3R-tantalum(IV) sulfide
functional: r2SCAN+rVV10
largest principal plasma frequency: 2.79 eV
plasma frequency anisotropy (ωp,max − ωp,min): 2.28 eV

Ni4Bi13I6 (space group Immm)
functional: r2SCAN+rVV10
largest principal plasma frequency: 4.08 eV
plasma frequency anisotropy (ωp,max − ωp,min): 3.59 eV

ZrTe3 (zirconium tritelluride) (space group P2_1/m)
functional: r2SCAN+rVV10
largest principal plasma frequency: 5.23 eV
average in-plane plasma frequency: 4.04 eV

MoPb12S2 (space group R3m)
functional: r2SCAN+rVV10
largest principal plasma frequency: 7.98 eV
plasma frequency anisotropy (ωp,max − ωp,min): 6.21 eV

La2H5 (space group P4/mmm)
functional: r2SCAN+rVV10
largest principal plasma frequency: 2.87 eV
plasma frequency anisotropy (ωp,max − ωp,min): 1.33 eV

YGaI (space group P-3m1)
functional: r2SCAN+rVV10
largest principal plasma frequency: 1.44 eV
intermediate plasma frequency ωp normalized to the smallest ωp: 2.0

Y2Ru2I (space group P6_3/mmc)
functional: r2SCAN+rVV10
largest principal plasma frequency: 2.63 eV
intermediate plasma frequency ωp normalized to the smallest ωp: 4.5

Cs2Mo3As3 (space group P-6m2)
functional: r2SCAN+rVV10
largest principal plasma frequency: 2.47 eV

NiNbTe5 (space group Cmcm)
functional: r2SCAN+rVV10
largest principal plasma frequency: 4.05 eV
average in-plane plasma frequency: 3.47 eV

NaCu3S (space group P4/nmm)
functional: r2SCAN+rVV10
largest principal plasma frequency: 3.71 eV
plasma frequency anisotropy (ωp,max − ωp,min): 3.22 eV

PtTe (space group R-3m)
functional: r2SCAN+rVV10
largest principal plasma frequency: 6.71 eV
average in-plane plasma frequency: 6.71 eV

KRh2As2 (space group I4/mmm)
functional: r2SCAN+rVV10
largest principal plasma frequency: 4.08 eV
plasma frequency anisotropy (ωp,max − ωp,min): 2.51 eV